Calculated properties

* gaseous SeBr, name: selenium monobromide: ωB97M-V//ωB97X-D3(BJ) Se 4p character of the vertically ionized orbital 81 %, Br 4p character of the vertically ionized orbital 19 %, root-mean-square (RMS) radius of the orbital from which the electron is removed in vertical ionization 1.6 angstrom
* gaseous Se(SiMe3)Cl, name: chloro(trimethylsilyl)selenium: ωB97M-V//ωB97X-D3(BJ) Se 4p character of the vertically ionized orbital 78 %, Cl 3p character of the vertically ionized orbital 15 %, root-mean-square (RMS) radius of the orbital from which the electron is removed in vertical ionization 1.7 angstrom
* gaseous Se(NH2), name: amidoselenium: ωB97M-V//ωB97X-D3(BJ) (remark: spin-contaminated) Se 4p character of the vertically ionized orbital 74 %, N 2p character of the vertically ionized orbital 25 %, root-mean-square (RMS) radius of the orbital from which the electron is removed in vertical ionization 1.5 angstrom
* gaseous SeEtF, name: ethylfluoroselenium: ωB97M-V//ωB97X-D3(BJ) Se 4p character of the vertically ionized orbital 86 %, F 2p character of the vertically ionized orbital 8 %, root-mean-square (RMS) radius of the orbital from which the electron is removed in vertical ionization 1.5 angstrom